Calculated properties

a free-standing (001) film of 6 cation layers cut from tetragonal (P42/nmc) HfO2, indexed on a 3.6 × 3.6 × 5.2 Å cell, with 1 × (O replaced by NH) on each face per 25 Å² cell; one-shot HSE06 on r2SCAN+rVV10 orbitals and geometries (remark: not checked against measurements); total energy of the corresponding bulk phase relative to the bulk m-phase (P21/c): 155.5 meV per cation
rock salt-type AlN:Yb (33.3% of cations), stress-free, one quasi-random Al32Yb16N48 cell; r2SCAN+rVV10 (remark: not checked against measurements); lattice parameter a: 4.356 Å
am-InGaZnO4, O atom (bonded to 2 In and 1 Ga; 3.72 Å from the defect) at an O vacancy (charge 0; the missing O was bonded to 2 In and 1 Zn; nearest metals In at 1.8 Å, In at 1.8 Å, Zn at 2.9 Å, Zn at 3.4 Å and Ga at 3.6 Å); LAK on r2SCAN geometries (remark: such values missed their lab check; a learned potential made the glass); C_Q(¹⁷O): 3.81 MHz
methylated a-SiO2 representing SiOCH, with surface densities of 2.8 nm⁻² for Si-CH3 and 1.4 nm⁻² for OH, reaction O-H* + HfI4 → O-HfI3* + HI, 1.45 nm² cell, gas at 10 Pa; transition-state theory on ωB97M-V//r2SCAN+rVV10 (remark: r2SCAN+rVV10 missed its lab check on sticking probabilities; one patch of a glass that a learned potential made; the slab may have a lower form); Arrhenius activation energy Ea with the adsorbed state as initial state, T = 250 °C: 0.62 eV; log10 of the first-order rate constant for reaction of the adsorbed species, in s⁻¹, at 250 °C: 6.6; log10 of the back-reaction rate constant in s⁻¹ at 250 °C: 6.1; base-10 logarithm of the reactive sticking coefficient, 250 °C: -1.2
bare W(110), reaction SiH2(NEt2)2 → SiH(NEt2)2* + H* (SiH2(NEt2)2 = bis(diethylamino)silane), 1.13 nm² cell, gas at 10 Pa; transition-state theory on rev-vdW-DF2//r2SCAN+rVV10 (remark: this method missed its lab check on sticking probabilities); log10 of the back-reaction rate constant in s⁻¹ at 250 °C: 10.1; base-10 logarithm of the reactive sticking coefficient, 250 °C: 0.0
amorphous Si44N62H26 (a model of SiN:H at 20 at.% H concentration), one He atom, at one cell's bottleneck, in a ring of 10 Si and 10 N atoms, centred 1.69 Å from the nearest atom of the undisturbed glass, closest contact He to H 1.94 Å, at the transition state; r2SCAN+rVV10 (remark: the glass is a bond-switching model); He Bader charge: -0.03 e; maximum host-atom displacement: 0.28 Å; glass deformation energy E_def: 0.06 eV
SiF4* → SiF3* + F* on Mo(111); harmonic transition-state theory on optB88-vdW//rev-vdW-DF2 (remark: the same calculation in rev-vdW-DF2 missed its lab check on barriers; DFT didn't follow the whole path); log10(k1/s⁻¹), forward step, T = 200 °C: 11.4; log10(k1/s⁻¹), forward step, T = 300 °C: 11.6; log10(k1/s⁻¹), forward step, T = 400 °C: 11.7; log10 of the reverse rate coefficient in s⁻¹ per surface site at 300 °C, for unit coverages of the reacting species: -0.7; log10 of the reactive sticking probability at 300 °C: -0.3
O-doped Ru(10-11) (one substitutional dopant, site 4.4 Å below the surface), O relaxes off the site; RPBE on rescaled rev-vdW-DF2 geometries (remark: the same calculation in rev-vdW-DF2 missed its lab check on pure metals); O_Ru defect formation energy with chemical potentials from gas-phase H2O minus H2 for O and the elemental solid for Ru: 4.07 eV
aqueous ligand exchange reaction [HfF2(OH)4]²⁻ + HF → [HfF3(OH)3]²⁻ + H2O; PBE0-D3(BJ)/SMD//B3LYP-D4 with no outer waters (remark: not checked against measurements, and ωB97M-V/SMD's mean absolute error on binding constants is 8.1 log units); log10(Keq) at T = 25 °C: 12.2
gaseous ZrCp⁺, cation of: (cyclopentadienyl)zirconium; ωB97M-V//ωB97X-D3(BJ); spin multiplicity of the lowest electronic state: 3
gaseous RuF3, name: ruthenium trifluoride; B2GP-PLYP-D3(BJ)//ωB97X-D3(BJ) (remark: not checked against measurements; a ground state's spin is unsure); adiabatic ionisation potential (AIP): 10.59 eV
gas-phase addition Ta((CH3)3CN)(N(CH3)2)3 + HI → Ta((CH3)3CNH)(N(CH3)2)3I; ωB97X-D3(BJ); Hirshfeld partial charge on Ta in the reaction product: 0.68 e
hydrogen-passivated silicon (001) 2×1 surface having SB steps without rebonded edge atoms, reaction H* + H* → H2(g) (recombinative desorption) at two neighbouring atoms of a step's edge (Si-H and Si-H), 4.73 nm² cell; rev-vdW-DF2//r2SCAN+rVV10 (remark: r2SCAN+rVV10 missed its lab check on barriers; a spin crossing wasn't calculated); activation energy: 2.21 eV; max(Ej − Ei) over all states i and later states j of the reaction path, including the desorbed state: 2.25 eV
CH2NH* → CHNH* + H* on Pt(111); optB88-vdW//rev-vdW-DF2 (remark: the same calculation in rev-vdW-DF2 missed its lab check); ETS − EIS, with the adsorbed reactant as initial state: 0.74 eV; Ea,app (from the gas-phase reactant): -0.72 eV
amorphous indium gallium zinc oxide with an atomic ratio of In:Ga:Zn = 1:3:2, O atom (bonded to 1 In, 2 Ga and 1 Zn; to 1 In, 1 Ga and 1 Zn without the defect; 3.87 Å from the defect) at interstitial H (charge -1; as a hydroxyl; nearest metals Ga at 2.3 Å, Zn at 2.6 Å, Ga at 2.7 Å, Zn at 2.9 Å and Zn at 3.3 Å); r²SCAN (remark: not checked against measurements; a learned potential made the glass; metals trap two of the electrons, and in HSE06 such forms are almost never as stable as charge +1; without the cell's charged background, about 0.2 eV higher per unit of positive charge; with the core hole its sign may differ); initial-state chemical shift of the O 1s binding energy from its mean in the defect-free film: 0.30 eV; initial-state O 1s core-level binding energy shift relative to the same atom in the defect-free structure: 0.25 eV
amorphous Al2O3 with 7.2 OH per nm², Cl atom (bonded to Zr; one of 3 alike) of intact adsorbed ZrCl4, coverage 0.90 per nm²; HSE06 ΔSCF on r2SCAN+rVV10 geometries (remark: its lab check passed, but had no case like this; one small patch, and a learned potential made the glass; the surface is metastable, as it has a lower form; a bond of the surface opens); Cl 2p3/2 binding energy (referenced to the vacuum level of the adsorbate-free surface, calibrated to one measured line): 203.06 eV
amorphous In-Zn mixed oxide with a molar In-to-Zn ratio of 1:1, In atom (bonded to 5 O; 2.51 Å from the defect) at interstitial H (charge +1; as a hydroxyl; nearest metals In at 2.5 Å, In at 2.6 Å, In at 2.9 Å, In at 3.2 Å and Zn at 3.2 Å); LAK on r2SCAN geometries (remark: such values missed their lab check, which had only other elements; a learned potential made the glass; includes a lasting rearrangement of the glass); nuclear quadrupole interaction constant C_Q(¹¹⁵In): 232 MHz
amorphous In2O3, In atom (bonded to 5 O at 2.06 to 2.31 Å), defect-free, quenched sample 4; HSE06 on r2SCAN geometries (remark: such values missed their lab check, which had only other elements; a learned potential made the glass); nuclear quadrupole interaction constant C_Q(¹¹⁵In): -186 MHz
SiH4* dissociation to SiH3* and H* on the Co/Si-terminated CoSi(100) surface at a preadsorbed Co coverage of 20.5 nm⁻², 1.17 nm² cell; rev-vdW-DF2 (remark: this method missed its lab check on clean surfaces' barriers; an adsorbed state may be short-lived; the barrier may be too low, as DFT didn't follow the whole path); Ea of the reverse step, with the products adsorbed apart as the reference: 1.07 eV
Rh (Fm-3m), Si on Rh's site next to a vacancy of Rh, in the lowest form on its migration path; r²SCAN (remark: the same calculation in PBEsol missed its lab check); V_rel: -6.6 Å^3
the gas-phase dissociative ionization e⁻ + CHBrI2 → CBrI2 + H⁺ + 2 e⁻; ωB97M-V//ωB97X-D3(BJ); 0 K thermochemical threshold energy: 17.37 eV
wurtzite GaN (P6_3mc), point defect K_Ga, net spin 1 μB at charge +1 and 2 μB at charge 0; HISS (remark: the spin is unsure; may be a broken-symmetry spin state; such values missed their lab check); reorganization energy in charge state +1, from the optimized geometry of charge state 0: 0.72 eV; S (q = +1, from the q = 0 geometry): 19; effective vibrational energy ħΩ of the charge +1 state along the +1/0 configuration coordinate: 33 meV; reorganization energy in charge state 0, from the optimized geometry of charge state +1: 0.75 eV; S (q = 0, from the q = +1 geometry): 18; effective vibrational energy ħΩ of the charge 0 state along the +1/0 configuration coordinate: 36 meV
wurtzite-type AlN with boron substituted on 8.33% and lutetium on 8.33% of the cation sites, stress-free, one quasi-random Al40B4Lu4N48 cell, single domain; HSE (remark: the same calculation in r2SCAN+rVV10 missed its lab check); piezoelectric charge constant d33: 6.8 pm/V; piezoelectric charge constant d31: -2.8 pm/V; piezoelectric charge constant d15: -2.8 pm/V; thin-film piezoelectric coefficient d33,f along c, substrate-clamped: 4.78 pm/V
gaseous AlBr, name: aluminium monobromide; r2SCAN-D4//ωB97X-D3(BJ) (remark: not checked against measurements); VEA: 0.34 eV; adiabatic electron affinity: 0.44 eV; vertical photodetachment energy of the anion: 0.54 eV